formula; case; theory; remark; result
a-InGaZnO4 (low density, 4.75 g/cc); In atom (bonded to 6 O at 2.07 to 2.57 Å), defect-free, melt-quenched sample 7; r2SCAN with semicore states; "such values missed their lab check, which had only other elements; a learned potential made the glass"; quadrupole coupling constant C_Q of ¹¹⁵In 248 MHz
amorphous In-Zn-O with In:Zn = 1:3; "In atom (bonded to 6 O; 3.34 Å from the defect) at an O vacancy holding one H (charge -1; as H on metal; the missing O was bonded to 3 In and 1 Zn; nearest metals In at 1.7 Å, Zn at 2.0 Å, Zn at 2.2 Å, Zn at 2.7 Å and Zn at 3.0 Å)"; r2SCAN; "such values missed their lab check, which had only other elements; a learned potential made the glass; it may ionize in a larger cell; metals trap two of the electrons, and in HSE06 such forms are almost never as stable as charge +1"; "quadrupole coupling constant C_Q of ¹¹⁵In 143 MHz; EFG asymmetry parameter η 0.85"
amorphous In-Ga-Zn oxide (In:Ga:Zn = 3:1:2); In atom (bonded to 6 O at 2.13 to 2.56 Å), defect-free, quenched sample 3; HSE06 on r2SCAN geometries; "such values missed their lab check, which had only other elements; a learned potential made the glass"; quadrupole coupling constant C_Q of ¹¹⁵In 194 MHz
amorphous indium gallium zinc oxide with an atomic ratio of In:Ga:Zn = 2:1:1; "In atom (bonded to 5 O; to 6 O without the defect; 2.13 Å from the defect) at an O vacancy (charge 0; the missing O was bonded to 1 In and 2 Ga; nearest metals Ga at 1.6 Å, Ga at 1.6 Å, In at 2.1 Å, Zn at 3.2 Å and In at 3.2 Å)"; HSE06 on r2SCAN geometries; "such values missed their lab check, which had only other elements; a learned potential made the glass"; quadrupole coupling constant C_Q of ¹¹⁵In -313 MHz
amorphous indium gallium zinc oxide with an atomic ratio of In:Ga:Zn = 10:1:1; "In atom (bonded to 6 O; 2.50 Å from the defect) at an O vacancy holding two H (charge +2; as one H on metal and a hydroxyl; the missing O was bonded to 4 In; nearest metals In at 2.1 Å, In at 2.2 Å, In at 2.3 Å, In at 2.3 Å and In at 3.4 Å)"; r2SCAN; "such values missed their lab check, which had only other elements; a learned potential made the glass"; "quadrupole coupling constant C_Q of ¹¹⁵In -217 MHz; EFG asymmetry parameter η 0.36"
amorphous In-Ga-O with In:Ga = 1:5; "In atom (with a share of the trapped electrons; neighbours O at 2.09, 2.12 and 2.19 Å; nearest metal Ga at 2.48 Å; 2.64 Å from the defect) at interstitial H (charge -1; as a hydroxyl; nearest metals Ga at 2.3 Å, Ga at 2.4 Å, In at 2.6 Å, Ga at 2.8 Å and Ga at 3.0 Å)"; LAK on r2SCAN geometries; "such values missed their lab check, which had only other elements; a learned potential made the glass; metals trap two of the electrons, and in HSE06 such forms are almost never as stable as charge +1"; "quadrupole coupling constant C_Q of ¹¹⁵In -407 MHz; EFG asymmetry parameter η 0.82"
amorphous In-Ga-Zn oxide (In:Ga:Zn = 5:1:3); "In atom (neighbours O at 2.09, 2.18, 2.27, 2.28 and 2.40 Å; H at 1.78 Å; nearest metal Zn at 2.92 Å; 1.78 Å from the defect) at interstitial H (charge -1; as H on metal; nearest metals In at 1.8 Å, Zn at 1.9 Å, In at 2.7 Å, Zn at 2.8 Å and Zn at 3.6 Å)"; r2SCAN; "such values missed their lab check, which had only other elements; a learned potential made the glass; usually not the lowest form at this charge"; "quadrupole coupling constant C_Q of ¹¹⁵In -358 MHz; EFG asymmetry parameter η 0.58"
amorphous In2O3; "In atom (bonded to 5 O and 1 H; to 5 O without the defect; 2.25 Å from the defect) at an O vacancy holding one H (charge +1; as H on metal; the missing O was bonded to 4 In; nearest metals In at 1.8 Å, In at 2.6 Å, In at 2.6 Å, In at 3.6 Å and In at 3.6 Å)"; r2SCAN; "such values missed their lab check, which had only other elements; a learned potential made the glass; includes a lasting rearrangement of the glass"; "quadrupole coupling constant C_Q of ¹¹⁵In -329 MHz; EFG asymmetry parameter η 0.25"
amorphous indium gallium zinc oxide with an atomic ratio of In:Ga:Zn = 4:2:3; "In atom (bonded to 5 O; to 6 O without the defect; 2.47 Å from the defect) at an O vacancy holding two H (charge +2; as one H on metal and a hydroxyl; the missing O was bonded to 3 In; nearest metals In at 2.1 Å, In at 2.5 Å, Zn at 2.8 Å, In at 2.9 Å and Zn at 3.4 Å)"; HSE06 on r2SCAN geometries; "such values missed their lab check, which had only other elements; a learned potential made the glass"; quadrupole coupling constant C_Q of ¹¹⁵In 288 MHz